Simulation summary

LaCrCl2F4 in I4/mmm (-1% biaxial strain in the (001) plane) was studied in MACE-MPA-0 (machine-learned potential), where its volume equals 23.4 Å³/atom.
Li4NpO5 in I4/m was studied in DFT (PBEsol), where its energy of formation equals -2.43 eV/atom.
Within DFT (r2SCAN), Pd2GeSi in P21 is found to have a calculated band gap of 0.00 eV.
Within DFT (r2SCAN), Fe2IrRh3Pt3 in Cm (+1.5% biaxial strain in the (010) plane, other dimensions held) (remark: not the ground state) is found to have a calculated band gap of 0.00 eV.